Within r2SCAN+D4, RhSe₃ [C2/m, No. 12] is found to have a formation energy of -0.34 eV per atom.

AlCu₂RuSi [P4/nmm, No. 129] was studied in DFT (PBEsol), where its formation energy equals -0.41 eV per atom.

Within DFT (r2SCAN), V₁₂P₇ [P-6, No. 174] is found to have a formation energy of -0.92 eV per atom.

Within DFT (r2SCAN), Be₂CuTlTe₄ [Pc, No. 7] is found to have a formation energy of -0.29 eV per atom.